First-principles data

Within ωB97M-V/SMD//B3LYP-D4 with no outer waters, the triply charged cation [Au(NH<sub>3</sub>)<sub>4</sub>]³⁺ in water (square-planar geometry, singlet state) is found to have a net atomic charge of gold from intrinsic atomic orbitals of 1.40 e, a mean IAO charge per ammine ligand of 0.40 e and a max q<sub>IAO</sub>(H) of 0.383 e. Within ωB97M-V/SMD//B3LYP-D4 with no outer waters, [Au(C<sub>2</sub>H<sub>9</sub>N<sub>2</sub>)(OH)]+ in water (linear, singlet, ligand bound by 1 amine N, protonated at amine N; ligand, in any protonation state: ethylenediamine) is found to have a net atomic charge of gold from intrinsic atomic orbitals of 0.46 e, an intrinsic atomic orbital charge on the ethylenediamine ligand of 1.23 e, a partial charge on the hydroxide ligand from intrinsic atomic orbital analysis of -0.69 e and a max q<sub>IAO</sub>(H) of 0.395 e.